{"compound": "bare Ru(0001) vs. amorphous Si3N4 (4.3 nm⁻² NH2, 4.3 nm⁻² NH)", "system": "initial uptake of tetrakis(dimethylamido)titanium after the inhibitor acetic acid (100 Pa; a full layer wherever it stays), P_prec = 10 Pa", "method": "transition-state theory on optB88-vdW//r²SCAN+rVV10 (no better than guessing on published processes)", "remark": "r2SCAN+rVV10 missed its lab check on sticking probabilities; first steps on ideal surfaces, not a film's selectivity; one patch of a glass that a learned potential made; the slab has a lower form; this approach missed its lab check on selectivity; uptake on Ru(0001) is rough", "log10 of the Ru(0001)/Si3N4 uptake rate ratio at 150 °C": -38.2, "log10 of the Ru(0001)/Si3N4 uptake rate ratio at 250 °C": -31.3, "log10 of the Ru(0001)/Si3N4 uptake rate ratio at 350 °C": -26.6}